DFT results

Within PBEsol+SOC, CuRh2Si in Fm-3m is found to have an electronic density of states near the Fermi level (within about 0.2 eV) of 0.390 states/eV per atom and an average Fermi velocity of 5.123 10⁵ m/s.
ZnLiPdCa in R3m was studied in DFT-PBEsol, where its electrical resistivity at 300 K equals 20.3 μΩ-cm.
LaRhIn2 in Cmcm was studied in DFT-PBEsol, where its lowest zone-center optical phonon frequency (negative if imaginary) equals 71.97 cm⁻¹.
Within MACE-MPA-0 (machine-learned potential), Mn2Ge2STe3 in R3m (remark: not the ground state) is found to have a bulk modulus B0 of 47 GPa.
Within AM05, AlIn2N2P in P3m1 is found to have a cell volume per atom of 17.0 A^3/atom.
InAg8Au2Sb in C2/m (at 2.5 GPa) was studied in DFT-HSE06, where its calculated band-gap energy equals 0.00 eV.
Within DFT-HSE06, Ti2MgB6 in P6/mmm is found to have an electronic density of states near the Fermi level (within about 0.2 eV) of 0.161 states/eV per atom, a shear modulus (VRH average) of 231.6 GPa, a modulus of elasticity (Hill average) of 520.3 GPa, a C11 of 621.1 GPa, a C12 of 72.35 GPa and a C13 of 67.43 GPa.
SnCdMgS3 in P3m1 (+1% biaxial strain in the (11-20) plane, other dimensions held) was studied in LDA+SOC, where its calculated lowest direct band-gap energy E_dir equals 1.056 eV.